Relaxed structures from a DFT study of Li on Zn's site next to Na on Zn's site in ZnO (P63mc)

They can include metastable forms and reference structures, such as a clean host or a free molecule. Learned potentials proposed many of the starting structures, and made any amorphous part.

A periodic cell (LiNaO150Zn148, charge -1, net moment 1 μB), relaxed in HSE06:
300
Lattice="16.2469 0 0 -8.1234 14.0702 0 0 0 15.663" pbc="T T T"
Zn 9.743 1.87 -0.001
Zn 13.005 1.871 -0.001
Zn -1.627 4.684 0.001
Zn 1.613 4.695 -0.001
Zn 8.131 4.693 0.004
Zn 11.375 4.684 0.002
Zn -3.245 7.498 0.002
Zn 0.002 7.494 0.004
Zn 9.739 7.482 0.005
Zn -4.903 10.211 0.03
Zn -1.602 10.315 -0.001
Zn 3.267 13.135 -0.001
Na -3.298 13.16 0.001
Li -6.623 13.23 0.07
O -0.005 1.884 1.988
O 3.249 1.893 1.991
O 6.501 1.883 1.987
O 9.747 1.876 1.987
O 12.995 1.878 1.987
O -1.63 4.694 1.988
O 1.618 4.699 1.989
O 4.876 4.697 1.983
O 8.128 4.694 1.991
O 11.373 4.691 1.988
O -3.252 7.507 1.988
O -0.002 7.502 1.991
O 3.249 7.507 1.985
O 6.5 7.505 1.986
O 9.748 7.502 1.989
O -4.877 10.31 1.987
O -1.621 10.308 1.991
O 1.625 10.317 1.982
O 4.873 10.318 1.983
O 8.122 10.311 1.988
O -6.502 13.134 2.004
O 0.003 13.128 1.985
O 3.253 13.133 1.987
O 6.496 13.131 1.982
O -3.261 13.124 2.187
Zn 1.632 0.914 2.577
Zn 4.866 0.936 2.614
Zn 8.113 0.932 2.599
Zn 11.372 0.937 2.606
Zn 14.628 0.935 2.597
Zn 0 3.75 2.604
Zn 9.747 3.749 2.609
Zn 12.998 3.75 2.61
Zn 3.247 3.754 2.601
Zn 6.496 3.751 2.603
Zn -1.627 6.568 2.611
Zn 1.626 6.569 2.61
Zn 4.873 6.568 2.604
Zn 8.12 6.568 2.612
Zn 11.373 6.566 2.611
Zn -3.246 9.389 2.617
Zn 0.002 9.381 2.609
Zn 3.249 9.383 2.604
Zn 6.499 9.384 2.604
Zn 9.74 9.382 2.617
Zn -4.909 12.216 2.624
Zn -1.633 12.196 2.618
Zn 1.623 12.196 2.602
Zn 4.881 12.196 2.602
Zn 8.15 12.209 2.583
O 1.62 0.947 4.592
O 8.126 0.94 4.594
O 11.373 0.939 4.594
O 14.616 0.94 4.589
O 4.875 0.961 4.622
O -0.005 3.76 4.594
O 3.246 3.765 4.593
O 6.501 3.76 4.594
O 9.749 3.753 4.596
O 12.995 3.753 4.597
O -1.627 6.566 4.598
O 1.625 6.571 4.598
O 4.873 6.57 4.593
O 8.122 6.567 4.598
O 11.372 6.563 4.598
O -3.251 9.375 4.604
O 0.003 9.375 4.598
O 3.249 9.38 4.593
O 6.494 9.377 4.594
O 9.745 9.372 4.601
O -4.893 12.176 4.636
O -1.604 12.181 4.625
O 1.63 12.194 4.593
O 4.87 12.192 4.592
O 8.111 12.19 4.592
Zn -0.002 1.877 5.201
Zn 3.242 1.883 5.207
Zn 6.501 1.881 5.216
Zn 9.748 1.875 5.214
Zn 12.998 1.875 5.217
Zn -1.627 4.69 5.22
Zn 1.622 4.692 5.214
Zn 4.873 4.692 5.212
Zn 8.124 4.69 5.217
Zn 11.372 4.688 5.222
Zn -3.251 7.501 5.221
Zn -0.001 7.503 5.22
Zn 3.25 7.506 5.218
Zn 6.496 7.505 5.218
Zn 9.747 7.5 5.222
Zn -4.878 10.313 5.229
Zn -1.622 10.314 5.224
Zn 1.625 10.32 5.215
Zn 4.873 10.32 5.215
Zn 8.12 10.322 5.209
Zn -6.51 13.138 5.202
Zn -3.252 13.132 5.17
Zn 0.006 13.134 5.218
Zn 3.251 13.133 5.214
Zn 6.497 13.133 5.206
O -0.01 1.882 7.191
O 3.246 1.884 7.199
O 6.503 1.881 7.206
O 9.752 1.878 7.201
O 12.995 1.877 7.204
O -1.628 4.691 7.207
O 1.621 4.694 7.202
O 4.874 4.695 7.199
O 8.125 4.691 7.204
O 11.372 4.689 7.208
O -3.251 7.497 7.207
O -0.001 7.502 7.207
O 3.249 7.506 7.206
O 6.497 7.504 7.206
O 9.747 7.499 7.208
O -4.877 10.31 7.219
O -1.623 10.312 7.212
O 1.627 10.317 7.202
O 4.872 10.319 7.203
O 8.118 10.314 7.198
O -6.506 13.133 7.2
O -3.25 13.132 7.185
O 0.005 13.133 7.208
O 3.25 13.133 7.202
O 6.492 13.135 7.196
Zn 1.619 0.943 7.803
Zn 4.871 0.935 7.805
Zn 8.125 0.94 7.821
Zn 11.372 0.937 7.829
Zn 14.622 0.938 7.824
Zn -0.001 3.751 7.826
Zn 3.248 3.756 7.821
Zn 6.496 3.755 7.823
Zn 9.747 3.75 7.831
Zn 12.997 3.75 7.832
Zn -1.625 6.564 7.833
Zn 1.625 6.566 7.83
Zn 4.872 6.566 7.831
Zn 8.12 6.564 7.83
Zn 11.372 6.564 7.833
Zn -3.248 9.375 7.825
Zn 0.004 9.379 7.828
Zn 3.249 9.381 7.831
Zn 6.496 9.381 7.828
Zn 9.739 9.378 7.825
Zn -4.873 12.201 7.808
Zn -1.631 12.199 7.812
Zn 1.627 12.193 7.827
Zn 4.874 12.196 7.827
Zn 8.118 12.194 7.81
O 1.616 0.946 9.784
O 4.872 0.937 9.797
O 8.128 0.94 9.803
O 11.373 0.938 9.815
O 14.621 0.938 9.809
O -0.001 3.753 9.811
O 3.248 3.759 9.803
O 6.496 3.758 9.807
O 9.747 3.751 9.816
O 12.997 3.751 9.818
O -1.625 6.564 9.818
O 1.624 6.567 9.815
O 4.872 6.567 9.816
O 8.119 6.564 9.816
O 11.372 6.563 9.819
O -3.248 9.371 9.809
O 0.005 9.378 9.812
O 3.249 9.381 9.816
O 6.495 9.38 9.814
O 9.738 9.374 9.81
O -4.874 12.195 9.807
O -1.628 12.196 9.805
O 1.629 12.192 9.811
O 4.873 12.194 9.812
O 8.113 12.191 9.794
Zn 0.002 1.874 10.442
Zn 3.24 1.876 10.42
Zn 6.497 1.876 10.42
Zn 9.746 1.873 10.444
Zn 13 1.872 10.442
Zn -1.623 4.686 10.443
Zn 1.624 4.688 10.44
Zn 4.87 4.688 10.442
Zn 8.12 4.686 10.441
Zn 11.372 4.686 10.444
Zn -3.249 7.5 10.445
Zn 0 7.504 10.442
Zn 3.248 7.504 10.443
Zn 6.496 7.506 10.443
Zn 9.744 7.5 10.439
Zn -4.877 10.31 10.407
Zn -1.625 10.319 10.425
Zn 1.624 10.32 10.444
Zn 4.874 10.32 10.443
Zn 8.119 10.325 10.439
Zn -6.513 13.144 10.399
Zn -3.247 13.139 10.433
Zn 0 13.134 10.426
Zn 3.25 13.132 10.443
Zn 6.5 13.133 10.441
O -0.002 1.875 12.419
O 3.228 1.882 12.388
O 6.512 1.882 12.394
O 9.75 1.875 12.428
O 12.998 1.874 12.426
O -1.625 4.688 12.427
O 1.62 4.692 12.421
O 4.872 4.689 12.424
O 8.124 4.689 12.423
O 11.372 4.687 12.429
O -3.251 7.5 12.431
O -0.001 7.502 12.425
O 3.249 7.506 12.427
O 6.497 7.507 12.427
O 9.746 7.496 12.424
O -4.879 10.299 12.396
O -1.629 10.304 12.402
O 1.623 10.32 12.427
O 4.875 10.32 12.427
O 8.124 10.324 12.419
O -6.515 13.145 12.375
O -3.261 13.13 12.434
O 0.008 13.139 12.402
O 3.253 13.131 12.425
O 6.501 13.134 12.42
Zn -4.904 12.195 12.924
Zn 4.865 0.972 13.046
Zn -3.248 9.383 13.044
Zn 9.738 9.375 13.038
Zn 1.627 0.931 13.096
Zn 8.115 0.936 13.053
Zn 11.373 0.936 13.054
Zn 14.629 0.936 13.055
Zn 0.003 3.743 13.056
Zn 3.244 3.739 13.056
Zn 6.495 3.744 13.054
Zn 9.745 3.748 13.054
Zn 12.999 3.748 13.053
Zn -1.622 6.563 13.052
Zn 1.624 6.563 13.053
Zn 4.872 6.563 13.054
Zn 8.117 6.561 13.05
Zn 11.371 6.563 13.054
Zn -0.005 9.382 13.054
Zn 3.249 9.383 13.054
Zn 6.504 9.387 13.056
Zn -1.61 12.186 13.053
Zn 1.621 12.2 13.056
Zn 4.882 12.199 13.056
Zn 8.134 12.208 13.085
O -5.156 12.031 14.913
O 8.123 0.94 15.038
O 11.375 0.942 15.039
O 14.621 0.94 15.038
O 1.624 0.96 15.038
O 4.863 1.136 14.964
O -0.011 3.759 15.038
O 3.234 3.8 15.032
O 6.517 3.788 15.033
O 9.753 3.751 15.04
O 12.995 3.751 15.038
O -1.627 6.563 15.039
O 1.625 6.572 15.036
O 4.876 6.575 15.037
O 8.121 6.566 15.035
O 11.373 6.563 15.041
O 9.725 9.348 15.026
O -3.255 9.377 15.037
O 0.018 9.352 15.035
O 3.255 9.383 15.038
O 6.502 9.38 15.038
O -1.507 12.108 14.978
O 1.655 12.197 15.037
O 4.89 12.2 15.038
O 8.138 12.188 15.031
Zn 3.223 1.89 15.649
Zn 0.027 1.861 15.655
Zn 6.485 1.893 15.653
Zn 4.872 4.687 15.653
Zn 3.25 7.506 15.659
Zn 6.498 7.509 15.661
Zn 1.623 10.323 15.654
Zn 4.881 10.325 15.657
Zn 8.124 10.355 15.659
Zn -0.006 13.118 15.651
Zn 6.544 13.126 15.652

A periodic cell (LiNaO150Zn148, charge -2), relaxed in HSE06:
300
Lattice="16.2469 0 0 -8.1234 14.0702 0 0 0 15.663" pbc="T T T"
Zn 9.748 1.878 0.005
Zn -3.254 7.507 0.003
Zn 0 7.503 0
Zn 3.249 7.503 0
Zn 6.503 7.507 0.003
Zn 1.624 10.32 0.002
Li -6.499 13.132 0.031
Zn -0.007 13.132 0
Zn 3.256 13.132 0
O -0.04 1.902 2.018
O 3.289 1.902 2.018
O 6.514 1.88 1.987
O 9.748 1.879 1.992
O 12.981 1.88 1.987
O -1.633 4.701 1.987
O 1.624 4.7 1.984
O 4.882 4.701 1.987
O 8.126 4.691 1.988
O 11.37 4.691 1.988
O -3.25 7.499 1.991
O 0 7.507 1.989
O 3.249 7.507 1.989
O 6.498 7.499 1.991
O 9.748 7.496 1.986
O -4.866 10.298 1.983
O -1.619 10.314 1.986
O 1.624 10.317 1.991
O 4.867 10.314 1.986
O 8.115 10.298 1.983
O -6.499 13.093 2.035
O -3.234 13.131 1.984
O 0.006 13.131 1.99
O 3.242 13.131 1.99
O 6.483 13.131 1.984
Zn 1.624 0.907 2.452
Zn 4.878 0.933 2.598
Zn 8.124 0.936 2.61
Zn 11.371 0.936 2.61
Zn 14.617 0.933 2.598
Zn -0.001 3.756 2.603
Zn 3.25 3.756 2.603
Zn 6.496 3.751 2.604
Zn 9.748 3.753 2.611
Zn 12.999 3.751 2.604
Zn -1.625 6.568 2.61
Zn 1.624 6.566 2.605
Zn 4.873 6.568 2.61
Zn 8.124 6.567 2.609
Zn 11.371 6.567 2.609
Zn -3.25 9.381 2.601
Zn -0.001 9.381 2.611
Zn 3.25 9.381 2.611
Zn 6.499 9.381 2.601
Zn 9.748 9.386 2.59
Zn -4.89 12.2 2.566
Zn -1.628 12.194 2.598
Zn 1.624 12.193 2.613
Zn 4.877 12.194 2.598
Zn 8.138 12.2 2.566
O 1.624 0.946 4.531
O 4.887 0.937 4.592
O 8.128 0.937 4.598
O 11.368 0.937 4.598
O 14.609 0.937 4.592
O -0.004 3.766 4.596
O 3.252 3.766 4.596
O 6.503 3.755 4.594
O 9.748 3.752 4.6
O 12.993 3.755 4.594
O -1.625 6.569 4.598
O 1.624 6.574 4.594
O 4.873 6.569 4.598
O 8.123 6.564 4.598
O 11.372 6.564 4.598
O -3.243 9.373 4.592
O 0.002 9.379 4.6
O 3.246 9.379 4.6
O 6.491 9.373 4.592
O 9.748 9.371 4.584
O -4.859 12.182 4.583
O -1.613 12.189 4.589
O 1.624 12.192 4.601
O 4.862 12.189 4.589
O 8.108 12.182 4.583
Zn -6.499 13.145 5.135
Zn 0.015 1.866 5.167
Zn 3.233 1.866 5.168
Zn 6.498 1.877 5.215
Zn 9.748 1.876 5.224
Zn 12.998 1.877 5.215
Zn -1.627 4.689 5.217
Zn 1.624 4.692 5.21
Zn 4.875 4.689 5.217
Zn 8.122 4.69 5.224
Zn 11.373 4.69 5.224
Zn -3.25 7.504 5.221
Zn 0 7.503 5.223
Zn 3.249 7.503 5.223
Zn 6.499 7.504 5.221
Zn 9.748 7.506 5.219
Zn -4.876 10.319 5.197
Zn -1.627 10.319 5.218
Zn 1.624 10.318 5.226
Zn 4.875 10.319 5.218
Zn 8.124 10.319 5.197
Zn -3.25 13.128 5.193
Zn -0.002 13.131 5.221
Zn 3.25 13.131 5.221
Zn 6.498 13.128 5.193
O -6.499 13.134 7.145
O 0 1.876 7.166
O 3.249 1.876 7.166
O 6.505 1.88 7.199
O 9.748 1.876 7.21
O 12.991 1.88 7.199
O -1.631 4.693 7.201
O 1.624 4.697 7.193
O 4.879 4.693 7.201
O 8.124 4.69 7.21
O 11.371 4.69 7.21
O -3.249 7.502 7.207
O 0 7.505 7.209
O 3.248 7.505 7.209
O 6.498 7.502 7.207
O 9.748 7.501 7.205
O -4.874 10.307 7.184
O -1.624 10.317 7.205
O 1.624 10.317 7.212
O 4.872 10.317 7.205
O 8.123 10.307 7.184
O -3.24 13.13 7.179
O 0.001 13.131 7.208
O 3.247 13.131 7.208
O 6.489 13.13 7.179
Zn 1.624 0.932 7.801
Zn 4.866 0.936 7.803
Zn 8.119 0.938 7.834
Zn 11.376 0.938 7.834
Zn 14.629 0.936 7.803
Zn 0.002 3.743 7.808
Zn 3.246 3.743 7.808
Zn 6.495 3.75 7.835
Zn 13 3.75 7.835
Zn 9.748 3.751 7.837
Zn -1.625 6.563 7.835
Zn 1.624 6.561 7.838
Zn 4.873 6.563 7.835
Zn 8.123 6.568 7.835
Zn 11.372 6.568 7.835
Zn -3.255 9.384 7.829
Zn -0.003 9.38 7.837
Zn 3.252 9.38 7.837
Zn 6.503 9.384 7.829
Zn 9.748 9.386 7.825
Zn -4.88 12.198 7.783
Zn -1.632 12.197 7.832
Zn 1.624 12.196 7.838
Zn 4.881 12.197 7.832
Zn 8.129 12.198 7.783
O 1.624 0.935 9.779
O 4.884 0.929 9.776
O 8.125 0.936 9.816
O 11.371 0.936 9.816
O 14.611 0.929 9.776
O 0.001 3.764 9.782
O 3.247 3.764 9.782
O 6.497 3.751 9.817
O 9.748 3.752 9.821
O 12.998 3.751 9.817
O -1.626 6.568 9.817
O 1.624 6.568 9.821
O 4.874 6.568 9.817
O 8.124 6.566 9.819
O 11.372 6.566 9.819
O -3.248 9.379 9.81
O -0.001 9.38 9.822
O 3.25 9.38 9.822
O 6.497 9.379 9.81
O 9.748 9.382 9.805
O -4.858 12.185 9.754
O -1.623 12.192 9.814
O 1.624 12.194 9.822
O 4.872 12.192 9.814
O 8.106 12.185 9.754
Zn -0.001 1.872 10.439
Zn 3.249 1.872 10.439
Zn 6.483 1.867 10.445
Zn 9.748 1.873 10.447
Zn 13.012 1.867 10.445
Zn -1.613 4.681 10.447
Zn 1.624 4.676 10.442
Zn 4.862 4.681 10.447
Zn 8.118 4.689 10.448
Zn 11.377 4.689 10.448
Zn -3.25 7.509 10.446
Zn -0.001 7.501 10.449
Zn 3.25 7.501 10.449
Zn 6.498 7.509 10.446
Zn 9.748 7.515 10.446
Zn -4.878 10.338 10.443
Zn -1.632 10.321 10.447
Zn 1.624 10.318 10.447
Zn 4.881 10.321 10.447
Zn 8.126 10.338 10.443
Zn -6.499 13.116 10.416
Zn -3.268 13.134 10.438
Zn -0.007 13.132 10.448
Zn 3.255 13.132 10.448
Zn 6.517 13.134 10.438
O -6.499 12.917 12.314
O 6.538 1.877 12.422
O 9.748 1.876 12.429
O 12.958 1.877 12.422
O -0.159 1.965 12.352
O 3.408 1.965 12.352
O -1.645 4.722 12.424
O 1.624 4.698 12.425
O 4.893 4.722 12.424
O 8.126 4.692 12.431
O 11.37 4.692 12.431
O -3.249 7.504 12.428
O 0.002 7.51 12.433
O 3.246 7.511 12.433
O 6.498 7.504 12.428
O 9.748 7.499 12.427
O -4.857 10.28 12.412
O -1.62 10.318 12.431
O 1.624 10.318 12.432
O 4.869 10.318 12.431
O 8.105 10.28 12.412
O -3.247 13.128 12.413
O 0.002 13.125 12.431
O 3.247 13.125 12.431
O 6.496 13.129 12.413
Zn 4.877 0.943 13.044
Zn 14.618 0.944 13.045
Zn -0.013 3.743 13.047
Zn 3.261 3.743 13.047
Zn 6.49 3.746 13.045
Zn 13.005 3.746 13.045
Zn 9.748 9.396 13.044
Na 1.624 0.891 13.112
Zn 8.129 0.931 13.059
Zn 11.366 0.931 13.059
Zn 9.748 3.751 13.052
Zn -1.627 6.576 13.06
Zn 1.624 6.558 13.057
Zn 4.875 6.575 13.06
Zn 8.123 6.57 13.052
Zn 11.373 6.57 13.052
Zn -3.25 9.381 13.063
Zn -0.002 9.384 13.059
Zn 3.25 9.384 13.059
Zn 6.498 9.381 13.063
Zn -4.902 12.186 13.084
Zn -1.644 12.201 13.059
Zn 1.624 12.193 13.059
Zn 4.892 12.201 13.059
Zn 8.15 12.186 13.084
O 4.895 0.945 15.035
O 8.132 0.938 15.045
O 11.364 0.938 15.045
O 14.601 0.945 15.035
O -0.012 3.764 15.038
O 3.26 3.764 15.038
O 6.504 3.755 15.037
O 9.748 3.752 15.041
O 12.991 3.755 15.037
O -1.627 6.571 15.046
O 1.624 6.567 15.044
O 4.876 6.571 15.046
O 8.124 6.563 15.04
O 11.372 6.563 15.04
O -3.246 9.37 15.046
O 0 9.382 15.045
O 3.249 9.382 15.045
O 6.494 9.37 15.046
O 9.748 9.368 15.033
O -4.852 12.176 15.029
O -1.62 12.198 15.043
O 1.624 12.194 15.045
O 4.868 12.198 15.043
O 8.101 12.176 15.028
O 1.624 0.92 15.31
Zn -4.887 10.357 15.646
Zn 8.136 10.357 15.647
Zn -3.299 13.132 15.643
Zn 6.548 13.132 15.643
Zn 0.025 1.848 15.658
Zn 3.224 1.847 15.658
Zn 6.495 1.874 15.659
Zn 13.001 1.874 15.659
Zn -1.624 4.685 15.659
Zn 1.624 4.668 15.65
Zn 4.872 4.685 15.659
Zn 8.122 4.69 15.661
Zn 11.373 4.69 15.661
Zn 9.748 7.512 15.658
Zn -1.636 10.327 15.658
Zn 4.885 10.327 15.658

A periodic cell (LiNaO150Zn148, charge -1, net moment 1 μB), relaxed in DD-r2SCAN (23.1% exact exchange):
300
Lattice="16.1289 0 0 -8.0644 13.968 0 0 0 15.5288" pbc="T T T"
Zn 12.909 1.859 -0.001
Zn -1.615 4.65 0.001
Zn 1.6 4.661 -0.001
Zn 8.072 4.66 0.004
Zn 11.292 4.652 0.001
Zn -3.22 7.442 0.001
Zn 0.002 7.439 0.003
Zn 9.667 7.429 0.004
Zn -4.864 10.129 0.033
Zn -1.591 10.239 -0.001
Zn 3.243 13.04 -0.001
Li -6.579 13.135 0.069
O -0.006 1.872 1.972
O 3.225 1.882 1.975
O 6.455 1.871 1.971
O 9.677 1.863 1.971
O 12.9 1.865 1.971
O -1.619 4.661 1.973
O 1.606 4.667 1.972
O 4.841 4.664 1.966
O 8.07 4.661 1.975
O 11.29 4.658 1.972
O -0.002 7.447 1.975
O 9.678 7.449 1.973
O -3.228 7.454 1.972
O 3.225 7.453 1.968
O 6.453 7.451 1.97
O -4.841 10.234 1.974
O -1.608 10.231 1.975
O 1.614 10.243 1.966
O 4.837 10.243 1.967
O 8.062 10.236 1.973
O -6.456 13.038 1.986
O 0.005 13.034 1.969
O 3.229 13.038 1.971
O 6.447 13.037 1.966
O -3.237 13.027 2.163
Zn 1.62 0.91 2.551
Zn 4.831 0.93 2.584
Zn 8.055 0.926 2.576
Zn 11.289 0.931 2.583
Zn 14.521 0.929 2.573
Zn -0.001 3.724 2.58
Zn 3.224 3.73 2.577
Zn 6.449 3.726 2.579
Zn 9.677 3.722 2.586
Zn 12.903 3.723 2.587
Zn -1.615 6.521 2.588
Zn 1.614 6.522 2.587
Zn 4.838 6.521 2.581
Zn 8.062 6.521 2.589
Zn 11.291 6.519 2.588
Zn -3.221 9.321 2.597
Zn 0.004 9.312 2.586
Zn 3.226 9.315 2.581
Zn 6.451 9.316 2.581
Zn 9.668 9.314 2.596
Zn -4.874 12.125 2.599
Zn -1.62 12.107 2.59
Zn 1.612 12.107 2.578
Zn 4.845 12.107 2.579
Zn 8.088 12.12 2.557
O 14.509 0.934 4.55
O 1.608 0.94 4.551
O 8.068 0.934 4.555
O 11.29 0.933 4.556
O 4.84 0.954 4.579
O -0.005 3.734 4.555
O 3.223 3.739 4.554
O 6.455 3.733 4.555
O 9.679 3.727 4.558
O 12.901 3.727 4.559
O -1.615 6.519 4.56
O 1.613 6.524 4.56
O 4.838 6.523 4.555
O 8.063 6.52 4.56
O 11.289 6.516 4.56
O -3.227 9.307 4.568
O 0.004 9.307 4.56
O 3.226 9.312 4.554
O 6.447 9.309 4.555
O 9.674 9.304 4.565
O -4.858 12.087 4.595
O -1.592 12.093 4.582
O 1.619 12.105 4.554
O 4.835 12.104 4.553
O 8.052 12.102 4.551
Zn -3.228 13.037 5.119
Zn -0.002 1.865 5.152
Zn 3.219 1.87 5.156
Zn 6.455 1.868 5.167
Zn 9.678 1.863 5.168
Zn 12.903 1.862 5.171
Zn -1.615 4.656 5.175
Zn 1.61 4.659 5.168
Zn 4.838 4.659 5.165
Zn 8.065 4.657 5.171
Zn 11.29 4.655 5.177
Zn -3.227 7.446 5.176
Zn -0.001 7.448 5.175
Zn 9.676 7.445 5.178
Zn 3.226 7.452 5.173
Zn 6.449 7.451 5.173
Zn -4.842 10.238 5.185
Zn -1.61 10.239 5.177
Zn 1.614 10.245 5.169
Zn 4.838 10.245 5.17
Zn 8.06 10.247 5.162
Zn -6.464 13.043 5.152
Zn 0.006 13.039 5.17
Zn 3.227 13.038 5.168
Zn 6.449 13.038 5.158
O -0.01 1.869 7.128
O 3.223 1.871 7.134
O 6.456 1.868 7.142
O 9.681 1.865 7.14
O 12.9 1.864 7.143
O -1.616 4.657 7.146
O 1.609 4.66 7.141
O 4.839 4.662 7.138
O 8.067 4.657 7.143
O 11.29 4.655 7.148
O -3.227 7.443 7.147
O -0.001 7.448 7.147
O 6.45 7.45 7.145
O 9.676 7.444 7.149
O 3.225 7.452 7.145
O 1.615 10.243 7.141
O 4.837 10.244 7.143
O 8.059 10.239 7.136
O -6.458 13.038 7.136
O -3.226 13.037 7.119
O 0.006 13.038 7.145
O 3.226 13.039 7.141
O 6.444 13.04 7.133
O -4.842 10.235 7.159
O -1.611 10.237 7.151
Zn 1.607 0.938 7.729
Zn 4.836 0.928 7.732
Zn -4.837 12.113 7.738
Zn -1.619 12.111 7.74
Zn 8.058 12.106 7.739
Zn 8.066 0.933 7.751
Zn 11.29 0.931 7.761
Zn 14.516 0.932 7.755
Zn -0.001 3.723 7.757
Zn 3.225 3.729 7.751
Zn 6.449 3.728 7.754
Zn 9.676 3.724 7.763
Zn 12.903 3.723 7.764
Zn -1.612 6.517 7.766
Zn 1.613 6.518 7.762
Zn 4.837 6.519 7.763
Zn 8.06 6.517 7.763
Zn 11.289 6.516 7.767
Zn -3.224 9.307 7.756
Zn 0.004 9.312 7.76
Zn 3.226 9.313 7.763
Zn 6.449 9.313 7.76
Zn 9.668 9.31 7.757
Zn 1.615 12.105 7.758
Zn 4.839 12.107 7.759
O 1.604 0.94 9.696
O 4.836 0.931 9.71
O 8.069 0.934 9.718
O 11.29 0.931 9.732
O 14.516 0.931 9.725
O -0.001 3.725 9.727
O 3.225 3.732 9.719
O 6.449 3.731 9.722
O 9.677 3.724 9.733
O 12.902 3.724 9.735
O -1.613 6.516 9.736
O 1.613 6.519 9.732
O 4.837 6.52 9.733
O 8.06 6.517 9.733
O 11.29 6.516 9.737
O -3.224 9.302 9.725
O 0.005 9.31 9.729
O 3.226 9.313 9.734
O 6.448 9.312 9.731
O 9.666 9.306 9.727
O -4.838 12.106 9.722
O -1.615 12.108 9.718
O 1.617 12.104 9.727
O 4.838 12.106 9.729
O 8.054 12.102 9.708
Zn 3.217 1.862 10.326
Zn 6.45 1.863 10.327
Zn 1.613 4.653 10.35
Zn 9.673 7.446 10.349
Zn -4.841 10.234 10.315
Zn -1.612 10.245 10.333
Zn 8.06 10.251 10.349
Zn -6.467 13.05 10.303
Zn -3.222 13.045 10.339
Zn 0.001 13.039 10.334
Zn 6.454 13.038 10.349
Zn 0.003 1.86 10.351
Zn 9.675 1.86 10.354
Zn 12.906 1.859 10.351
Zn -1.61 4.652 10.353
Zn 4.835 4.654 10.352
Zn 8.06 4.652 10.351
Zn 11.289 4.652 10.355
Zn -3.225 7.446 10.356
Zn 0.001 7.45 10.352
Zn 3.225 7.45 10.353
Zn 6.449 7.452 10.353
Zn 1.613 10.245 10.354
Zn 4.839 10.246 10.353
Zn 3.226 13.036 10.352
O -0.001 1.86 12.312
O 3.204 1.867 12.28
O 6.464 1.868 12.286
O 9.679 1.861 12.322
O 12.904 1.86 12.32
O -1.612 4.653 12.322
O 1.609 4.658 12.316
O 4.836 4.654 12.319
O 8.064 4.654 12.318
O 11.29 4.653 12.324
O -3.227 7.445 12.326
O 0 7.449 12.32
O 9.675 7.442 12.319
O 3.226 7.452 12.322
O 6.45 7.454 12.322
O -4.843 10.224 12.29
O -1.616 10.231 12.295
O 1.611 10.246 12.322
O 4.84 10.245 12.322
O 8.066 10.251 12.313
O -6.468 13.049 12.265
O -3.235 13.036 12.324
O 0.008 13.044 12.295
O 3.229 13.036 12.32
O 6.455 13.038 12.313
Zn -4.867 12.108 12.8
Zn 8.055 0.929 12.94
Zn 11.291 0.929 12.941
Zn 14.523 0.929 12.943
Zn 4.831 0.964 12.93
Zn 0.004 3.715 12.943
Zn 3.221 3.71 12.943
Zn 6.447 3.716 12.942
Zn 9.674 3.721 12.941
Zn 12.905 3.72 12.94
Zn -1.609 6.515 12.94
Zn 1.613 6.516 12.94
Zn 4.837 6.514 12.941
Zn 8.058 6.514 12.938
Zn 11.289 6.515 12.942
Zn -3.223 9.315 12.931
Zn -0.005 9.315 12.941
Zn 3.225 9.316 12.942
Zn 6.457 9.32 12.944
Zn 9.667 9.307 12.925
Zn -1.599 12.1 12.938
Zn 1.608 12.112 12.944
Zn 4.847 12.111 12.943
Zn 1.616 0.922 12.98
Zn 8.076 12.121 12.972
O 4.827 1.127 14.835
O -5.118 11.944 14.785
O 8.065 0.934 14.909
O 11.292 0.936 14.911
O 14.514 0.935 14.91
O 1.612 0.953 14.909
O -0.011 3.731 14.911
O 9.682 3.725 14.912
O 12.9 3.724 14.91
O 3.21 3.771 14.904
O 6.47 3.759 14.906
O -1.615 6.515 14.911
O 1.613 6.524 14.908
O 4.84 6.526 14.91
O 8.061 6.518 14.907
O 11.291 6.517 14.914
O -3.229 9.309 14.908
O 0.017 9.284 14.907
O 3.231 9.316 14.911
O 6.456 9.312 14.911
O 9.655 9.282 14.898
O -1.501 12.022 14.852
O 1.641 12.11 14.909
O 4.854 12.112 14.911
O 8.08 12.101 14.904
Zn 0.024 1.847 15.521
Zn 3.199 1.877 15.516
Zn 6.44 1.877 15.519
Zn 9.673 1.857 15.527
Zn 4.837 4.652 15.517
Zn 3.226 7.452 15.523
Zn 6.451 7.455 15.526
Zn 1.611 10.249 15.518
Zn 4.846 10.251 15.521
Zn 8.066 10.28 15.525
Zn -0.008 13.025 15.517
Zn 6.497 13.031 15.517
Na -3.287 13.06 15.52
